First-principles data

Tl2SiSe3 (space group P-1), -0.8% biaxial strain in the (001) plane by Hartree-Fock => calculated energy gap 7.46 eV; vs measured: unstrained Tl2SiSe3 (phase not stated): band gap 2.1 eV
CaZnAl (space group P-62m, No. 189) by DFT-PBEsol => calculated energy gap 0.00 eV
ZnO (space group P63mc) by r2SCAN0 => calculated energy gap 3.48 eV; vs measured: ZnO (phase not stated): band gap 3.35 eV (bulk literature value)
B5P3NSb (space group R3m, No. 160) by DFT (r2SCAN) => calculated energy gap 0.00 eV